Computed values

| Formula | Space group | Theory | Calculated band gap [eV] |
|---|---|---|---|
| tetragonal LaCoPdSb₂ | P4/nmm | hybrid DFT (HSE06) | 0.00 |